Simulation summary

gas-phase dissociation BBr3(py) → BBr2(py) + Br, py: pyridine
functional: B2GP-PLYP-D3(BJ)//ωB97X-D3(BJ)
remark: not checked against measurements; spin-contaminated
bond strength (BDE, 0 K): 3.11 eV